C3NH5Br (P-1), atomically thin sheet, 1 layer
functional: r2SCAN+D3(BJ)
electron affinity: 2.93 eV

Al2InB2As5(11-20) (R3m), 3.8 Å film
functional: r2SCAN meta-GGA
electron affinity: 3.93 eV

CsC2N5(001) (C2/c), 15.0 Å film
functional: r2SCAN+SOC
electron affinity: 2.08 eV

Ag2SO3 (P21/c), (001) surface, 4.7 Å film
functional: HSE12
electron affinity: 2.76 eV

CsZnAs (P-6m2), (11-20) surface, 10.6 Å film
functional: r2SCAN meta-GGA
electron affinity: 2.02 eV

SnAuScS2Se(010) (Cmcm), 21.0 Å film
functional: DFT (PBEsol)
electron affinity: 4.15 eV

RbFeO6I (P312), (11-20) surface, 7.5 Å film
functional: vdW-DF-cx
electron affinity: 6.02 eV

tin germanide SnGe5 (Cmc21), (110) facet, 12.3 Å film, hydrogen-capped
functional: DFT (PBEsol)
electron affinity: 3.62 eV

GeSiO4(010) (Pc), 7.1 Å film
functional: HSE06@PBE
electron affinity: 4.33 eV

TlSe-type InGaTe2 (I4/mcm), (100) surface, 8.3 Å film
functional: TM
electron affinity: 4.70 eV

In2TeS4 (I4/m), (100) surface, 14.5 Å film
functional: PBEsol+D3(BJ)
electron affinity: 4.67 eV

LaOH(110) (F-43m), 7.9 Å film
functional: DFT-LDA
electron affinity: 1.63 eV

ZnCd4S4Te(11-20) (R3m), 8.3 Å film
functional: DFT (PBEsol)
electron affinity: 4.17 eV

PtSnS2Se2 (C2/m), atomically thin sheet, 2 layers
functional: HSE06+D3
electron affinity: 4.72 eV

cadmium(II) oxide(111) (Pm-3n), 7.2 Å film
functional: N12
electron affinity: 4.45 eV

Hg3Cd2STe4(010) (Cm), 6.8 Å film
functional: HSE06 hybrid DFT
electron affinity: 3.86 eV